TiNb3C2N2 (space group P-6m2, No. 187) / PBE / density of states N(E) averaged over approximately E_F ± 0.2 eV: 0.434 states/eV per atom / Hill-averaged shear modulus G_H: 123.7 GPa / E_VRH: 324.9 GPa / c11: 535.9 GPa / c12: 172.7 GPa / c13: 152.0 GPa
TiNbO4 (space group I-4m2, No. 119), (100) face, d_slab = 7.9 Å / HSE03 (remark: doubtful: this k-mesh is coarse for a metal) / vacuum work function: 3.91 eV